We ran r2SCAN+rVV10 on Pt₃SnSeS₇ [Cm] and found that its calculated max. energy gap near EF is 0.890 eV and its calculated electronic gap between occupied and empty levels is 0.890 eV.

When MgAgGaSe₃ [Cm] is calculated with HSE06, the calculated max. energy gap near EF is 1.283 eV and the calculated electronic gap between occupied and empty levels is 1.283 eV.